Formula, Symmetry, Theory, Eb (hydrogenic donor) [meV], Donor Bohr radius [angstrom], Effective static dielectric constant seen by a point charge
BiCuS2, P3m1, r²SCAN, 1.1, 110.6, 66.4
Tl₃Ga₅O₁₂, Ia3̄d, r²SCAN, 10.0, 44.0, 16.3
TlBaBiTeO₆, P4/nmm, r2SCAN+rVV10, 2.7, 56.0, 47.8
ordered Na₀.₂Li₀.₈H, R3̄m, r²SCAN, 67.58, 8.1, 12.6
Ca₄Ga₇AlO₁₆, Pm, r²SCAN, 44.75, 13.2, 12.1
CuZn2InTe2Se2, C2, r2SCAN+rVV10, 9.2, 67.8, 11.5
LiBiSe2, R-3m, r²SCAN, 0.4, 179.8, 117.7
CsSm₂CuSe₄, Cmcm, r2SCAN+rVV10, 60.3, 8.3, 14.5
Tl2WO6, Aea2, r²SCAN, 9.4, 38.2, 20.1
SrCd₂As₂, P3̄m1, r2SCAN+rVV10, 2.8, 131.3, 19.2
YInSe₃, Cmc2₁, r2SCAN+rVV10, 75.4, 8.7, 10.9
CdZn₂SiAs₂S₂, P4̄m2, r²SCAN, 16.1, 40.8, 10.9